[r2SCAN] Pt2AgAu [P2/m]: shortest Ag nearest-neighbour distance = 2.803 angstrom, longest Ag bond length in the first coordination shell = 2.878 angstrom
[r2SCAN] AgBSe2 [Cc]: shortest Ag nearest-neighbour distance = 2.622 angstrom, longest Ag bond length in the first coordination shell = 2.850 angstrom
[r2SCAN] sodium yttrium silver selenide (NaY2AgSe4) [P2/m]: shortest Ag nearest-neighbour distance = 2.944 angstrom, longest Ag bond length in the first coordination shell = 2.979 angstrom
[r2SCAN] ScAgSSe [Cm]: shortest Ag nearest-neighbour distance = 2.660 angstrom, longest Ag bond length in the first coordination shell = 2.883 angstrom
[r2SCAN] Ag3CuIn2 intermetallic [Pm]: shortest Ag nearest-neighbour distance = 2.837 angstrom, longest Ag bond length in the first coordination shell = 3.111 angstrom
[r2SCAN] Au3Ag2 intermetallic [C2/m]: shortest Ag nearest-neighbour distance = 2.894 angstrom, longest Ag bond length in the first coordination shell = 2.927 angstrom
[r2SCAN+D3(BJ)] AgNCO [P21/m]: shortest Ag nearest-neighbour distance = 2.115 angstrom, longest Ag bond length in the first coordination shell = 2.115 angstrom
[r2SCAN] sodium silver fluoride (NaAgF2) [P21/m]: shortest Ag nearest-neighbour distance = 2.343 angstrom, longest Ag bond length in the first coordination shell = 2.881 angstrom
[r2SCAN] SrAgO2 [C2/m]: shortest Ag nearest-neighbour distance = 2.052 angstrom, longest Ag bond length in the first coordination shell = 2.091 angstrom